Computed values

Q: What does DFT-PBEsol give for Sb_2 on the α-cristobalite SiO2(101) surface, surface F concentration 4.9 nm⁻² (prior to any reaction with the substrate) (remark: the same calculation in r2SCAN+rVV10 missed its lab check)?
A: The energy of the heaped or upright form less the flat-lying form is 0.01 eV.